Computed values

Within AM05, MgZnSn2Se3Te in Cm (remark: doubtful: the cell and its end members may not have kept one structure) is found to have a ΔE_mix vs. Cm Mg2Sn2Se3Te and Cm Zn2Sn2Se3Te of 10.66 meV atom⁻¹.